Simulation summary

Task: estimate the PBEsol result for the (110) surface plane of Ni2VZn (P4/mmm, No. 123) (5.4 Å film).
Answer: density of states within about 0.2 eV of the Fermi energy 0.819 states/eV per atom

Task: estimate the optPBE-vdW result for the (10-10) surface of Zr3O (R-3c) (4.8 Å film).
Answer: density of states within about 0.2 eV of the Fermi energy 0.955 states/eV per atom